Simulation summary

## CdPb$_2$S$_4$Sn in P4/mmm, tetragonal
GGA-PBEsol results
average DOS within approximately ±0.4 eV of the Fermi level: 0.136 states/eV per atom

## La2O3 in R-3c
r²SCAN results
C$_{44}$: 39.76 GPa
Poisson's ratio from the Hill-averaged bulk and shear moduli: 0.327
longitudinal sound velocity v$_l$ (polycrystalline): 5.139 km/s
v$_t$ (polycrystal): 2.608 km/s
Debye temperature Θ$_D$ from the average sound velocity: 334.8 K
measured: La2O3 (P-3m1): Debye temperature 433 K

## (11$\bar{2}$0)-oriented Ag$_2$GaInY$_4$ surface in R$\bar{3}$m, rhombohedral, 10.2 Å slab
HSE results
calculated E$_g$: 0.00 eV

## AlO$_4$V in F$\bar{4}$3m, cubic, $\mathrm{Ge_{Al}}$, with 25% germanium
GGA-PBEsol results
net magnetic moment of the simulation cell (spin only): 1 μ_B
largest local spin magnetic moment μ$_{spin}$: 0.175 μ_B

## W2RuNi, (100) film, about 8 Å thick ({110} on the underlying tetragonal axes), with Co for the outermost Ni
GGA-PBEsol results
average DOS within approximately ±0.2 eV of the Fermi level: 1.126 states/eV per atom

## Cr$_2$Fe$_6$Mn$_3$Mo in Immm, orthorhombic
GAM results
remark: doubtful
average DOS within approximately ±0.4 eV of the Fermi level: 0.983 states/eV per atom
degree of spin polarisation around E$_F$: 10.35 %
largest local spin magnetic moment μ$_{spin}$: 2.769 μ_B

## Ga5As4Sb in I-4m2, neutral As vacancy (site 1 of 2), 30-atom cell, from the pure elements
MACE-MPA-0 (machine-learned potential) results
E$_{form}$: 2.82 eV

## MgPd2Cu in I4/mmm, Cd substituting for Pd (site 1 of 2), 1 in 16
r2SCAN+SOC results
average DOS within approximately ±0.4 eV of the Fermi level: 0.267 states/eV per atom

## (010)-oriented Au$_4$PdSc surface in C2/m, monoclinic, 12.9 Å slab
HSE12s results
average DOS within approximately ±0.2 eV of the Fermi level: 0.352 states/eV per atom

## Sn3As2S6 in P-3
MACE-MPA-0 (machine-learned potential) results
V/N: 26.5 Å³ per atom

## B$_2$Rh$_5$Sc$_2$Zn in P4/mbm, tetragonal, $\mathrm{Rh_{Zn}}^{×}$, periodic cell with 40 atoms
r2SCAN+SOC results
average DOS within approximately ±0.4 eV of the Fermi level: 0.446 states/eV per atom

## CrIn$_2$O$_8$Te in Cmmm, orthorhombic, $\mathrm{N_{O}}$ (next to 1 Cr), 1 out of 16
r²SCAN results
net magnetic moment of the simulation cell (spin only): 3 μ_B
largest local spin magnetic moment μ$_{spin}$: 1.834 μ_B

## AlAs$_3$BGa in Pm, monoclinic
HSE results
calculated largest gap near E$_F$: 1.241 eV
calculated ε(lowest unoccupied) − ε(highest occupied): 1.241 eV

## CaGa$_2$Pt$_3$ in P6/mmm, hexagonal
r²SCAN results
C$_{44}$: 64.25 GPa
Poisson's ratio from the Hill-averaged bulk and shear moduli: 0.288
longitudinal sound velocity v$_l$ (polycrystalline): 4.569 km/s
v$_t$ (polycrystal): 2.493 km/s
Debye temperature Θ$_D$ from the average sound velocity: 317.2 K

## La2AgSi2 in P4/mbm, neutral B interstitial, 30-atom cell
r2SCAN+SOC results
average DOS within approximately ±0.4 eV of the Fermi level: 0.489 states/eV per atom

## MnPbTeO6 in P312, (11-20) surface, 5.1 Å film
r2SCAN+rVV10 results
remark: not the ground state
calculated E$_g$: 1.48 eV